Calculated properties

crystal, space group, system, theory, remark, result
BeCd₄SSe₄ (112̄0), R3m, 4.1 Å film, r2SCAN+D3(BJ), doubtful: it includes the strain energy of another functional's geometry, surface energy σ 0.36 J m-2
Zn12Sb5As3O24, P1, -, DFT-r2SCAN, -, volume per atom 16.0 Å^3/atom
HfZrTa2Ge2, I4mm, "neutral Zr vacancy, 30-atom cell, from the pure elements", PET-OMat-S (machine-learned potential), -, defect formation energy 3.72 eV
Li-Pd compound LiPd₂, Fd3̄m, "Cu substituting for Li (Cu(Li)), 1 in 8", MS-PBEl, -, density of states within about 0.4 eV of the Fermi energy 0.439 states/eV per atom
Mg₃Hf₂TiN₆ (magnesium hafnium titanium nitride), C2/m, "(100) surface, 6.6 Å film", DFT-HSE06, -, calculated bandgap 1.86 eV
ScHf₂N₃ (scandium hafnium nitride), P3̄m1, -, DFT-r2SCAN, -, density of states within about 0.4 eV of the Fermi energy 0.264 states/eV per atom
V-Rh-Pt compound V₂RhPt₃, Pmm2, "(110) surface, 8.7 Å film", DFT-HSE06, -, density of states within about 0.2 eV of the Fermi energy 0.654 states/eV per atom
SrCa2O3, P-3m1, "Se substituting for O (next to 3 Ca and 3 Sr), 1 in 12", DD-PBE0, -, calculated maximum bandgap in the neighbourhood of the Fermi energy 5.036 eV; calculated electronic gap between occupied and empty levels 5.036 eV